With r2SCAN+rVV10, we obtain for Na₃La₂ScSe₆ (space group C2/m, No. 12) an electron DOS mass m_de of 1.1 m_0, an effective density of states at the conduction band edge at room temperature of 2.9e+19 cm⁻³, an energy separation to the next conduction band of 0.23 eV, an effective mass of holes of 1.4 m_0, a valence band DOS mass of 4.0 m_0 and an effective valence band density of states (300 K) of 2e+20 cm⁻³.

Calculations on Zn₃Ni₂Mn₄O₁₂ (space group C2/c, No. 15) with hybrid DFT (HSE06) yield a largest magnitude of the magnetisation integrated over one Mn-centred atomic sphere of 3.33 μB and a largest magnitude of the magnetisation integrated over one Ni-centred atomic sphere of 1.68 μB.